First-principles data

Crystal, Case, Theory, Remark, Passivation reaction energy (negative if exothermic) exchanging atoms with Cl2 molecules and O2 molecules (Fermi level at mid-gap of 4H-SiC) [eV]
O dangling bond (backed by one Si) with Cl in place of the O near the interface of SiO2 on the polar faces of 4H-SiC, "d = 3.3 Å into a-SiO2 from interface 1, 4H-SiC(0001) Si face / a-SiO2", HISS, one site in one model; not checked against measurements, -0.53